[hybrid DFT (HSE06)] Si, complex of a Ga substitutional and a Si vacancy (Ga_Si–v_Si), charge 0, spin 1/2, about Cs symmetry, nucleus: Si with 4 Si at 2.35 to 2.37 Å, 5.95 Å from the atom with the most spin, mean of 2 alike: Voronoi spin population of the atom = 0.023 electrons, site-projected net spin of s character (PAW sphere) = 0.002 electrons, net p-electron spin within the atom's projector augmented-wave sphere = 0.009 electrons